## Si [Fd-3m], interstitial Ni at the perfect 60° dislocation, Burgers vector 1/2⟨110⟩, line along ⟨110⟩, glide plane (111), core structure: glide set, with a 5/7 ring and its core atoms paired along the line, one defect per 15.4 Å of line
r²SCAN results
remark: this method missed its lab check; the clean dislocation would itself be charged
defect–dislocation interaction energy at defect charge q = 0, with attraction counted as positive: 0.48 eV